First-principles data

Compound	Space group	Method	Total magnetic moment per atom [μ_B/atom]
CsLiMgI4	I222	r²SCAN	0.00